[r2SCAN+rVV10] MnFeO3(OH) (Pc): formation energy per atom = -1.7 eV/atom
[r2SCAN] Sc3Cr3S7 (R3): atomic volume = 18 Å³ per atom
[r2SCAN] B19 TiPd (Pmma, orthorhombic) (remark: the magnetic order is undecided): maximum magnetic moment on an individual atom = 0.70 μ_B, magnetization = 0.00 T, Fermi-level spin polarization magnitude = 0.0 %, lowest energy among non-FM spin configurations, referenced to FM = -2 meV per magnetic atom
[PBE] ruthenium tetraphosphide (C2221, orthorhombic): theoretical density = 4.76 g/cm^3, energy above the convex hull of competing phases = 32 meV atom⁻¹, E_coh = 4.58 eV/atom; vs expt.: RuP4 (r (CdP4 type), P21/c): density = 4.86 g/cm³ (298 K, X-ray density)
[r2SCAN+rVV10] La2CI2 (R-3m, rhombohedral): atomic volume = 32 Å³ per atom
[HSE06] BaLaPS (Pnma, orthorhombic): calculated direct band gap = 1.48 eV
[r2SCAN+rVV10] BaCaP6 (Cm, monoclinic): atomic volume = 22 Å³ per atom
[PBE] Ca2IrAu (Fm-3m, cubic): magnetization M = 0.0 μB/atom
[r2SCAN+D4] N2S7O5 (P1, triclinic): formation energy per atom = -0.3 eV/atom
[PBE] Gd4P2Se3 (Immm): theoretical density = 6.30 g/cm^3, energy above the convex hull of competing phases = 21 meV atom⁻¹, E_coh = 5.04 eV/atom
[r2SCAN] NiPo (P63/mmc): theoretical density = 11.01 g/cm^3, energy above the convex hull of competing phases = 102 meV atom⁻¹, E_coh = 3.37 eV/atom, electronic DOS g(E_F) = 0.60 per eV per atom
[r2SCAN] CuSeO4·H2O (P-1, triclinic): formation energy per atom = -0.8 eV/atom
[r2SCAN] Na2MgPdH6 (Fm-3m): atomic volume = 10 Å³ per atom
[HSE06] Pb7S2Br10 (Pm, monoclinic): calculated direct band gap = 2.90 eV; vs expt.: Pb7S2Br10 (P63/m): optical gap = 2.0 eV (single crystal, 298 K, approximate value, reflectance)
[PBE] Ni6BeSi2 (P-62m, hexagonal): B_0 = 198 GPa
[r2SCAN] elpasolite cesium sodium yttrium fluoride: centroid of the occupied Cs p-projected density of states = -4.16 eV